First-principles data

[r2SCAN with a full core hole] a-InGaZnO4 cooled at a rate of 3 × 10¹² K/s, O atom (neighbours Ga at 1.89 Å (which has 5 O), In at 2.17 Å (6 O), In at 2.24 Å (6 O), In at 2.36 Å (6 O)), sample 4, generated by quenching, no defect introduced, smeared by 1 eV, energy axis anchored to the peak position measured for ZnO (remark: not checked against measurements; a learned potential made the glass): peak cross-section of the O K-edge absorption (1st of 2 peaks) = 1.00 Mb, peak cross-section of the O K-edge absorption (2nd of 2 peaks) = 0.96 Mb